DFT (PBEsol) run on Hg2SeTe in P3m1, -2.4% uniaxial strain along [11-20] finished: mean strain normal to the load axis = 0.856 %
PBE+D3(BJ) run on NbSSe in P-6m2, +0.5% [1-100] uniaxial strain finished: mean strain normal to the load axis = -0.117 %